Computed values

Q: What does transition-state theory on r2SCAN+rVV10 (no better than guessing on published processes) give for the initial uptake of (1,3-cyclohexadiene)(p-cymene)ruthenium after the inhibitor aniline (100 Pa; a layer with a one-molecule gap in each cell wherever it stays) on clean Ru(0001) compared with amorphous SiO2 with an OH density of 4.1 nm⁻² (precursor at 10 Pa) (remark: this method missed its lab check on sticking probabilities; first steps on ideal surfaces, not a film's selectivity; one patch of a glass that a learned potential made; the limits are for a further step that takes 1 s or no time; the slab has a lower form; this approach missed its lab check on selectivity; uptake on Ru(0001) may be too high; uptake on SiO2 may be too low)?
A: The lower bound on the base-10 logarithm of the uptake rate on Ru(0001) relative to SiO2 at 150 °C is 1.3, the lower bound on the base-10 logarithm of the uptake rate on Ru(0001) relative to SiO2 at 250 °C is 2.3, the lower bound on the base-10 logarithm of the uptake rate on Ru(0001) relative to SiO2 at 350 °C is 3.1, the upper limit of log10 of the uptake rate on Ru(0001) over that on SiO2 at 150 °C is 7.1, the upper limit of log10 of the uptake rate on Ru(0001) over that on SiO2 at 250 °C is 9.6 and the upper limit of log10 of the uptake rate on Ru(0001) over that on SiO2 at 350 °C is 11.3.